Q: What does hybrid DFT (HSE06) give for intact In–O bond near the amorphous HfO2/amorphous In3GaZn2O8 interface (2.3 Å into the amorphous In3GaZn2O8 from interface 1, total charge 0, reaction: among the atoms of In-O + HF, a step that breaks O-H and forms O-H) (remark: one path at one site in one model; a more direct path may be much lower; not checked against measurements)?
A: The E_TS relative to neutral site + HF(g) is 1.39 eV.

Task: estimate the scalar-relativistic LDA result for a pair of neutral Mn and Nb atoms in vacuum (spin-polarized (unrestricted), lowest state found) (remark: unlike r2SCAN's).
Answer: twice the total spin projection (2S_z) at 0.4 Å 0.00